{"formula": "the gas-phase dissociation InCl(AsH3) → In(AsH3) + Cl", "xc": "B2GP-PLYP-D3(BJ)//ωB97X-D3(BJ)", "remark": "not checked against measurements", "BDE at 0 K [eV]": 4.49}
{"formula": "amorphous TiO2 with 4.1 OH per nm²", "case": "reaction C4H9S* + H* → BuSH at a full inhibitor layer of butanethiol (bound by BuSH + OH* → C4H9S* + H2O; 2.7 per nm²), 1.46 nm² cell", "xc": "transition-state theory on optB88-vdW//r2SCAN+rVV10", "remark": "r2SCAN+rVV10 missed its lab check on layers' densities and losses; one patch of a glass that a learned potential made; the reference surface relaxed to a lower form", "Arrhenius activation energy for desorption of the gaseous product at 250 °C [eV]": 0.99, "common logarithm of k_des in s⁻¹ for the volatile product at 250 °C": 8.1}
{"formula": "H-passivated Si(110)", "case": "neutral Ge atom on Si's site, 1.25 nm² slab cell", "xc": "r2SCAN+rVV10", "mean bond distance from Ge in the top atomic layer to neighbouring host atoms [Å]": 2.38, "average Ge–host bond length for Ge in the second atomic layer [Å]": 2.39, "d_mean of the Ge–host bonds, Ge in the 3rd atomic layer [Å]": 2.39, "mean length of the Ge atom's bonds to the host (in the fourth atomic layer) [Å]": 2.39, "mean Ge-host bond distance (Ge in the 6th atomic layer) [Å]": 2.39}
{"formula": "(101) face of low cristobalite (SiO₂) bearing 4.9 F atoms per nm²", "case": "etch step (*O)2SiF2 + CHF3(g) → (*O)SiF3 + *OCHF2 (CHF3 breaking the Si-O back bond; once the site has reacted with 1 HF), periodic slab with a lateral area of 1.63 nm²", "xc": "HSE06-D3(BJ)//r2SCAN+rVV10", "calculated band gap of the thin slab before the reaction step, including surface states [eV]": 8.18, "E_HOMO − E_vac of the slab before reaction [eV]": -10.2, "slab LUMO energy vs. vacuum before the reaction step [eV]": -2.02, "calculated energy gap E_g of the thin slab with its surface states at the transition state [eV]": 3.87, "calculated E_g of the thin slab with adsorbed products, surface states included [eV]": 8.06}
{"formula": "amorphous InGaZnO4 with 6.9 OH per nm²", "case": "N atom (in C6H17N2OZr; bonded to 2 C and Zr, and to Ga of the surface) of the adsorbed product of the step O-Zr(NEtMe)3* + H2O → O-Zr(NEtMe)2(OH)* + HNEtMe (earlier: Zr(NEtMe)4 binds at O-H and loses NEtMe as HNEtMe), coverage 0.86 per nm²", "xc": "HSE06 ΔSCF on r2SCAN+rVV10 geometries", "remark": "not checked against measurements; one small patch, and a learned potential made the glass; the surface is metastable, as it has a lower form; the product may have lower forms", "ΔE_B(N 1s) relative to N bound to 2 C and Zr in TEMAZr vapor [eV]": 0.95}
{"formula": "CF adsorbate on a fluorinated m-HfO₂(-111) slab, 18.3 F atoms/nm²", "case": "intact molecule, surface coverage 0.76 nm^-2", "xc": "rev-vdW-DF2//r2SCAN+rVV10", "remark": "not checked against measurements; the surface is metastable, as it has a lower form; at best metastable, as a reacted form is lower in r2SCAN+rVV10; a bond of the surface opens", "E_ads (negative for stable adsorption) [eV]": -1.13}
{"formula": "a-InGaZnO (In:Ga:Zn = 4:2:3)", "case": "Ga atom (bonded to 4 O; 2.91 Å from the defect) at an O vacancy holding one H (charge +1; as H on metal; the missing O was bonded to 1 In, 1 Ga and 2 Zn; nearest metals Zn at 1.8 Å, Zn at 2.1 Å, In at 2.5 Å, Ga at 2.9 Å and Zn at 3.4 Å)", "xc": "LAK on r2SCAN geometries", "remark": "such values missed their lab check; a learned potential made the glass", "quadrupole interaction constant C_Q of the ⁷¹Ga nucleus [MHz]": 19.5}
{"formula": "second transition state in the aqueous oxidation of the Si-Si bond of Si(SiH3)2(OH)-SiH3 (a cluster model of silicon) by ClO⁻", "case": "3 further explicit waters, etchant at 1 mol/L, multistep oxidation; at this point: Si-O forms, Si-Si breaks and O-Cl breaks", "xc": "ωB97M-V/SMD//B3LYP-D4", "WBI(Si–Si_leaving)": 0.80, "IAO-derived charge of the silicon center [e]": 0.44, "IAO partial charge of the leaving silicon atom [e]": 0.57, "WBI(Si–O, forming)": 0.09}